Calculated properties

Cu₃Pb [R3̄m] was studied in MS-B86bl (remark: doubtful: it includes the strain energy of another functional's geometry), where its formation enthalpy equals 0.1 eV per atom.
ordered TiS₀.₅Se₁.₅ [P2/m] was studied in r2SCAN+rVV10 (remark: doubtful: it includes the strain energy of another functional's geometry), where its formation enthalpy equals -1.2 eV per atom.
Within PBEsol, SrCaPd₂Al₄Si₂ [C2] is found to have a formation enthalpy of -0.6 eV per atom.
SnPtSe₄ [Imma] was studied in r2SCAN, where its formation enthalpy equals -0.5 eV per atom.
Within r2SCAN+rVV10, Fe3Co3Ni4 [P3m1] (remark: doubtful: it includes the strain energy of another functional's geometry) is found to have a formation enthalpy of 0.0 eV per atom.
C12H12Br4CuN2 [P-1] was studied in HSE06+D3(BJ), where its formation enthalpy equals -0.2 eV per atom.
Sc3C2 [P-3m1] was studied in r2SCAN, where its formation enthalpy equals -0.7 eV per atom.
ordered Sn₀.₃Ge₀.₄Si₀.₃ [Imm2] was studied in r2SCAN, where its formation enthalpy equals 0.1 eV per atom.